compound  space group  functional  remark  net spin moment [μ_B/atom]
Sr2Ca5Zn2As2Se6  P3m1, trigonal  r²SCAN+rVV10  -  0.00
ZrTiNb2N5  Cm  r2SCAN meta-GGA  -  0.00
Ta8SbSe  Pmma, orthorhombic  r2SCAN meta-GGA  -  0.00
MgAs2O6  P42/mnm  r2SCAN meta-GGA  -  0.00
Mg7Mn2O10  C2, monoclinic  HSE06 hybrid DFT  the magnetic order is undecided  0.00
Be2GaGeSiN5  P21  r2SCAN meta-GGA  -  0.00
BiRh2Te3  Pc  DFT (PBEsol)  -  0.00
CaHf(PO4)2  Pnma, orthorhombic  HSE06 hybrid DFT  -  0.00